DFT results

MoN [Pnma], Ti on Mo's site by optB86b-vdW on r²SCAN geometries (remark: not checked against measurements; the perfect host can distort, which makes this less sure) -> solution energy of Ti relative to bulk Ti and bulk Mo -2.42 eV
N(CH₃)₃* → CH₃N(CH₂)CH₃* + H* on Al/Rh-terminated RhAl(110) by harmonic transition-state theory on rev-vdW-DF2 (remark: this method missed its lab check on barriers) -> log₁₀ of the forward rate constant kf (s⁻¹) at 200 °C 5.5, log₁₀ of the forward rate constant kf (s⁻¹) at 300 °C 6.7, log₁₀ of the forward rate constant kf (s⁻¹) at 400 °C 7.6, log10 of the reverse reaction rate per site in s⁻¹ at unit coverages and 300 °C 5.8, common logarithm of the reaction probability per molecule striking the surface from the gas at 300 °C -1.7